LDA on r2SCAN+rVV10 geometries gives a freestanding (111)-oriented ZrO2 thin film 6 cation layers thick, cut from the ferroelectric orthorhombic Pca2_1 phase (polar axis c, with 1 × (OH⁻ added on the positive face and H⁺ added on the negative face), doped with 1 Al for Zr and 1 interstitial H per 46 Å² cell, dopants in the outermost cation layer at the polarization's negative face) (remark: not checked against measurements; includes a lasting rearrangement of the host) a ΔE_sol(Al) (corundum + H2O in, monoclinic ZrO2 out) of -0.543 eV per Al.
PBEsol on r2SCAN+rVV10 geometries predicts that an unsupported w-GaN(10-10) film (P6_3mc, 6 cation layers) (dopants in the second cation layer: 1 Al for Ga in a bare 2×1 cell of 33 Å²) (remark: not checked against measurements) has a solution energy (taking up wurtzite AlN and giving off wurtzite GaN) of 0.041 eV per Al and a change in E_vac(dopant side) − E_vac(far side) due to doping of -0.02 eV.
PBEsol on r2SCAN+rVV10 geometries gives a freestanding (110)-oriented rutile TiO2 (P42/mnm) film 6 cation layers thick (2 Al_Ti and 1 V_O in a bare 2×1 cell of 38 Å², dopants in the first subsurface cation layer) (remark: not checked against measurements) a solution energy (taking up corundum and giving off rutile TiO2) of 0.944 eV per Al and a change in E_vac(dopant side) − E_vac(far side) due to doping of 0.50 eV.
r2SCAN+rVV10 gives an M-phase (P21/c) HfO2 (-111) film with 6 layers of metal ions and vacuum on both sides (with 2 H2O taken up on each face, doped with 1 Al for Hf and 1 interstitial H per 44 Å² cell, dopants in the second cation layer) (remark: not checked against measurements) a ΔE_sol(Al) (corundum + H2O in, monoclinic HfO2 out) of 0.951 eV per Al.